formula & case & theory & result \\
\hline
reactant complex for HfI₄ + Si(NH₂)₄ → Hf(NHSi(NH₂)₃)I3 + HI in the gas phase & singlet; second reactant: a molecular model of an amino group; surface modeled: silicon nitride & ωB97X-D3(BJ) & entropy at 298 K and 1 bar relative to the separated reactants -179.4 J/(mol K); Hf-N distance (additional bond between the two reactants) 2.36 Å; Hf-N Mayer bond order (additional bond between the two reactants) 0.46; total Hirshfeld charge on the first reactant's atoms -0.38 e \\
prereaction complex for gas-phase formation of RuH(CH₃O)(CO)₄ from Ru(CO)₄ and CH₃OH by oxidative addition (OA) & multiplicity: singlet & ωB97X-D3(BJ) & entropy at 298 K and 1 bar relative to the separated reactants -145.1 J/(mol K); total Hirshfeld charge on the first reactant's atoms -0.15 e \\